Calculated properties

cubic LuH$_2$ (+1% equibiaxial strain in (111)) was studied in DFT (PBE), where its softest optical mode frequency at q = 0 (negative if unstable) equals 923.5 cm⁻¹.
HgZnS$_2$ in P3m1 (constrained to the HgZnSe$_2$ lattice) was studied in DFT (PBEsol), where its softest optical mode frequency at q = 0 (negative if unstable) equals 44.33 cm⁻¹.
TiSi$_2$O$_6$ in C2 (-1.5% equibiaxial strain in (001)) was studied in DFT (PBE), where its softest optical mode frequency at q = 0 (negative if unstable) equals 80.06 cm⁻¹.
Within MACE-MPA-0 (machine-learned potential), Bi2FeGaO6 in R3 is found to have a softest optical mode frequency at q = 0 (negative if unstable) of 83.37 cm⁻¹.